Computed values

We ran r²SCAN on BeGeN2 (P21) (temperature: 300, carriers: holes, doping: 18) and found that its relative contribution of polar optical phonons to hole scattering in the pure crystal at 300 K is 78 %, its polar optical phonon scattering rate of holes in the pure crystal at 300 K is 7.7 per ps, its deformation potential constant for holes is 2.7 eV, its high-frequency dielectric constant used as input to AMSET is 4.9, its ε$_{static}$ as supplied to AMSET is 9.2 and its effective polar optical phonon energy is 101 meV.